Calculated properties

r²SCAN+rVV10 predicts that calcium tin iodide (Ca2SnI6) [C2/m, #12] has a calculated density of 4.356 g/cc, a mean nearest-neighbour (NN) spacing of 3.135 Å, an a of 19.10 Å, a b-axis length of 4.472 Å, a cell length c of 8.722 Å and a β (conventional cell) of 100.6 deg.